DFT-LDA run on CsRbNi2Cl6 (space group P-6m2) finished: net moment = 0.40 μB per atom
r2SCAN meta-GGA run on MgMnGe, (001) slab, ≈13 Å thick, Mg → Cd substitution at the outermost Mg sites finished: net moment = 0.87 μB per atom
DFT (PBE) run on gadolinium scandate (space group P-3m1) finished: net moment = 1.40 μB per atom
DFT-LDA run on MnSbSe2I (space group C2/m) finished: net moment = 1.00 μB per atom
DFT (PBE) run on Ta3CoW2Mo3 (space group R3) finished: net moment = 0.17 μB per atom
DFT (PBEsol) run on L12 Ni3Mn, (111) facet, slab thickness = 8.1 Å finished: net moment = 1.28 μB per atom
DFT (PBE) run on CoFe (space group P21/m), (010) facet, slab thickness = 12.0 Å finished: net moment = 2.27 μB per atom
revPBE run on VPt3 (space group Pm-3m), (111) surface, 6.7 Å film finished: net moment = 0.24 μB per atom